orthorhombic ordered In0.5Ga0.5P in Cmmm, at 1.5 GPa
functional: HSE
theoretical Eg: 1.83 eV
observed: In0.5Ga0.5P (phase not stated): band gap = 1.83 eV (p-type)

Mg3AlGaSe6 in R3m
functional: HISS+SOC
theoretical Eg: 0.72 eV

monoclinic AlInS2Se in Cc
functional: HSE
theoretical Eg: 2.86 eV

Cu3AsSe2S2 in Cmm2
functional: r²SCAN
theoretical Eg: 0.00 eV

tetragonal thorium nitride bromide (ThNBr) in P4/nmm, -1% biaxial strain in the (001) plane
functional: M05
theoretical Eg: 4.85 eV

tetragonal SrCaAl in P4/nmm, on the lattice of SrCaZn
functional: GGA-PBEsol
theoretical Eg: 0.00 eV

WC-type molybdenum monocarbide
functional: SCAN
theoretical Eg: 0.00 eV
observed: MoC (phase not stated): band gap = 0 eV (a metal, no gap)

orthorhombic RbMgCuSe2 in Cmme
functional: DD-r2SCANH
theoretical Eg: 4.11 eV

tetragonal IrNi2ZnB in P4/mmm
functional: OFR2
theoretical Eg: 0.00 eV

hexagonal ordered SrAgP0.5As0.5 in P-6m2, at 1 GPa
functional: r2SCAN0
theoretical Eg: 1.64 eV

orthorhombic BaLaCuS2Te in Cmcm
functional: HSE
theoretical Eg: 1.63 eV

rhombohedral KLi2As in R3m, on the lattice of KLi2P
functional: BLYP
theoretical Eg: 0.36 eV

tetragonal TiGeO4 in I-4m2, -1.2% biaxial strain in the (001) plane
functional: rev-vdW-DF2
theoretical Eg: 2.53 eV

orthorhombic SrCa2SSe2 in Immm
functional: r2SCAN+D3(BJ)
theoretical Eg: 2.55 eV

orthorhombic BaSnZnSb2 in Cmc2_1
functional: BEEF-vdW
theoretical Eg: 0.00 eV

La2Ag6AlGa3 in P-6m2
functional: HSE
theoretical Eg: 0.00 eV

trigonal SrBi2O6 in P-31m
functional: HISS
theoretical Eg: 3.48 eV
observed: optical gap = 1.93 eV (diffuse reflectance)

orthorhombic ordered Mg0.2Hg0.8S0.2Te0.8 in Imm2
functional: HSE
theoretical Eg: 0.30 eV

monoclinic ordered Ga0.75Al0.25Sb in Pm
functional: GGA-PBEsol
remark: doubtful: the gap is so narrow that the bands may be crossed or inverted
theoretical Eg: 0.11 eV

rhombohedral ordered ZnS0.6Se0.2Te0.2 in R3m, +3% biaxial strain in the (10-10) plane
functional: HSE
theoretical Eg: 0.74 eV

Al6PAs2Sb3 in P3m1, +0.75% biaxial strain in the (0001) plane
functional: SCAN+rVV10
theoretical Eg: 0.61 eV

trigonal HfZrTiSe6 in P312, at 1 GPa
functional: HSE06+D3(BJ)
theoretical Eg: 0.22 eV

tetragonal ordered AlAs0.4Sb0.6 in I-4m2, +2% biaxial strain in the (001) plane
functional: mBJ
theoretical Eg: 1.36 eV

Mg2CuGaSe4 in I-42m
functional: LDA
theoretical Eg: 0.89 eV

Y3SiC in Pm-3m
functional: LDA
theoretical Eg: 0.00 eV

ZrTaNb2N4 in Pmm2
functional: HSE
theoretical Eg: 0.00 eV

monoclinic ordered GeS0.5Se1.5 in Cm, -3.6% biaxial strain in the (001) plane, other dimensions held
functional: rVV10
theoretical Eg: 0.38 eV

Cd3HgS2Te2 in P3m1, +1% uniaxial strain along [0001]
functional: r²SCAN
remark: doubtful: the gap is so narrow that the bands may be crossed or inverted
theoretical Eg: 0.07 eV

ScAlPAs in P3m1
functional: HSE
theoretical Eg: 2.13 eV

rhombohedral BaSb2Al2O7 in R32, +2.4% uniaxial strain along [11-20], other dimensions held
functional: AM05
theoretical Eg: 3.47 eV

HfIr in P4/mmm, on the lattice of NbIr
functional: HSE
theoretical Eg: 0.00 eV

rhombohedral RuPt2Al4 in R-3m
functional: HSE
theoretical Eg: 0.00 eV